Simulation summary

V4WC4N (R-3m)
functional: PBEsol
calculated Eg: 0.0 eV

Zr2STe3 (P-3m1)
functional: LDA
calculated Eg: 0.0 eV

In2AlGaS4 (C2), C2 configuration, 100% heteroatomic pairs
functional: SCAN0
calculated Eg: 1.8 eV

C6H6In2Cl2Se4 (P-1), P = 1 GPa
functional: vdW-DF-cx
calculated Eg: 3.0 eV

YB6 (yttrium hexaboride) (Pm-3m), +3% strain applied along the [111] axis
functional: PBEsol+SOC
calculated Eg: 0.0 eV

HgMg4Se2Te3 (R3m), -1.6% strain applied along the [11-20] axis
functional: GW (G0W0 from r2SCAN)
calculated Eg: 1.8 eV

GdGaO3 (gadolinium orthogallate) (Pm-3m)
functional: BLYP+U+SOC
calculated Eg: 2.7 eV

Au2CO3 (P21/m)
functional: sX-LDA
calculated Eg: 1.4 eV

Cd4Zn4Se7Te (P3m1), shear strain of +4.5% between the [11-20] and [0001] directions
functional: PBEsol
calculated Eg: 0.0 eV

TaNbPt4 (P-3m1)
functional: AM05
calculated Eg: 0.0 eV

CuGaTi2O6 (R3), -3.6% equibiaxial strain in (10-10), other strain components zero
functional: HSE06
calculated Eg: 2.0 eV

C22H10Cl4N2 (P-1)
functional: DD-RSH-CAM
calculated Eg: 3.1 eV